Computed values

r2SCAN+rVV10 run on non-polar orthorhombic (Pbcn) Hf0.5Zr0.5O2 with Se on 1.56% of the anion sites, zero pressure, one Hf16Zr16O63Se SQS finished: effective CN of Hf = 5.8, mean bond length of hafnium atoms = 2.082 angstrom, effective CN of Zr = 5.6, mean bond length of zirconium atoms = 2.103 angstrom, effective CN of O = 2.9, mean bond length of oxygen atoms = 2.092 angstrom
r2SCAN+rVV10 run on polar o-phase (Pca21) Hf0.5Zr0.5O2 containing uncompensated O vacancies at a site concentration of 3.12%, lattice-matched to the polar phase's (111) plane under 0% biaxial strain, own minimum-energy orientation, cation disorder from a single Hf16Zr16O62 SQS finished: effective CN of Hf = 6.7, mean bond length of hafnium atoms = 2.133 angstrom, effective CN of Zr = 6.4, mean bond length of zirconium atoms = 2.140 angstrom, effective CN of O = 3.4, mean bond length of oxygen atoms = 2.135 angstrom